A Ga atom (bonded to 5 O at 1.86 to 2.10 Å) in amorphous Ga2O3 (defect-free, quenched sample 6) was studied in HSE06 on r2SCAN geometries (remark: such values missed their lab check; a learned potential made the glass), where its ⁷¹Ga quadrupolar coupling constant C_Q equals -17.9 MHz.

Within r2SCAN, a Ga atom (bonded to 4 O; to 5 O without the defect; 2.22 Å from the defect) at an O vacancy (charge 0; the missing O was bonded to 2 Ga and 2 Zn; nearest metals Zn at 2.1 Å, Ga at 2.2 Å, Ga at 2.2 Å, Zn at 2.3 Å and Ga at 3.5 Å) in amorphous Ga-Zn oxide (Ga:Zn = 2:1) (remark: such values missed their lab check; a learned potential made the glass) is found to have a ⁷¹Ga quadrupolar coupling constant C_Q of -18.5 MHz and a η_Q of 0.48.

A Ga atom (neighbours O at 1.88, 1.89, 1.93 and 1.98 Å; H at 1.68 Å; nearest metal Ga at 2.78 Å; 1.68 Å from the defect) at interstitial H (charge -1; as H on metal; nearest metals Ga at 1.7 Å, Ga at 1.8 Å, Ga at 2.8 Å, Ga at 3.0 Å and Ga at 3.6 Å) in amorphous ternary oxide containing gallium and zinc in a mole ratio of 5 to 1 was studied in r2SCAN (remark: such values missed their lab check; a learned potential made the glass; usually not the lowest form at this charge; includes a lasting rearrangement of the glass), where its ⁷¹Ga quadrupolar coupling constant C_Q equals 23.8 MHz and its η_Q equals 0.10.

A Ga atom (bonded to 4 O at 1.84 to 1.90 Å) (the higher in coupling of 2 such) in amorphous In-Ga oxide (In:Ga = 1:5) (defect-free, quenched sample 5) was studied in r2SCAN (remark: such values missed their lab check; a learned potential made the glass), where its ⁷¹Ga quadrupolar coupling constant C_Q equals -10.2 MHz and its η_Q equals 0.71.

A Ga atom (bonded to 4 O at 1.84 to 1.91 Å) in amorphous In-Ga-Zn oxide (In:Ga:Zn = 10:1:1) (defect-free, quenched sample 7) was studied in r2SCAN (remark: such values missed their lab check; a learned potential made the glass; the sign means little, as η is near 1), where its ⁷¹Ga quadrupolar coupling constant C_Q equals -12.8 MHz and its η_Q equals 0.93.

A Ga atom (bonded to 4 O; 3.85 Å from the defect) at an O vacancy with one H 2.3 Å away (charge +1; as H on metal; the missing O was bonded to 1 In, 1 Ga and 1 Zn; the metals nearest to the vacant site are In at 2.1 Å, Zn at 2.4 Å, Ga at 3.3 Å, In at 3.5 Å and Zn at 3.7 Å) in a-InGaZnO4 (low density, 5.24 g/cc) was studied in r2SCAN (remark: such values missed their lab check; a learned potential made the glass; includes a lasting rearrangement of the glass), where its ⁷¹Ga quadrupolar coupling constant C_Q equals -17.4 MHz and its η_Q equals 0.79.

A Ga atom (bonded to 4 O at 1.83 to 2.01 Å) in non-crystalline In–Ga–Zn oxide with [In]:[Ga]:[Zn] = 1:4:1 (quenched structure 7, no defects) was studied in r2SCAN (remark: such values missed their lab check; a learned potential made the glass; the sign means little, as η is near 1), where its ⁷¹Ga quadrupolar coupling constant C_Q equals 25.4 MHz and its η_Q equals 0.91.

A Ga atom (bonded to 4 O; 2.68 Å from the defect) at an O vacancy holding one H (charge +1; as H on metal; the missing O was bonded to 2 Ga and 1 Zn; nearest metals Ga at 1.8 Å, Ga at 2.7 Å, Zn at 3.0 Å, Zn at 3.5 Å and Ga at 3.6 Å) in amorphous ternary oxide containing gallium and zinc in a mole ratio of 1 to 1 was studied in HSE06 on r2SCAN geometries (remark: such values missed their lab check; a learned potential made the glass), where its ⁷¹Ga quadrupolar coupling constant C_Q equals 34.4 MHz.

A Ga atom (bonded to 4 O; 2.39 Å from the defect) at interstitial H (charge +1; as a hydroxyl; nearest metals Ga at 2.4 Å, Zn at 2.5 Å, Ga at 2.8 Å, Zn at 2.9 Å and Ga at 3.1 Å) in non-crystalline In–Ga–Zn oxide with [In]:[Ga]:[Zn] = 3:2:1 was studied in r2SCAN (remark: such values missed their lab check; a learned potential made the glass), where its ⁷¹Ga quadrupolar coupling constant C_Q equals -15.7 MHz and its η_Q equals 0.89.

Within r2SCAN, a Ga atom (bonded to 4 O; 3.67 Å from the defect) at an O vacancy (charge +2; the missing O was bonded to 1 In and 2 Ga; nearest metals In at 2.1 Å, Ga at 2.2 Å, Ga at 2.4 Å, Ga at 3.0 Å and Ga at 3.7 Å) in amorphous In-Ga oxide (In:Ga = 1:2) (remark: such values missed their lab check; a learned potential made the glass; includes a lasting rearrangement of the glass) is found to have a ⁷¹Ga quadrupolar coupling constant C_Q of -13.1 MHz and a η_Q of 0.63.

Within r2SCAN, a Ga atom (bonded to 5 O at 1.90 to 2.06 Å) in non-crystalline In–Ga–Zn oxide with [In]:[Ga]:[Zn] = 2:3:1 (quenched structure 6, no defects) (remark: such values missed their lab check; a learned potential made the glass) is found to have a ⁷¹Ga quadrupolar coupling constant C_Q of 12.6 MHz and a η_Q of 0.45.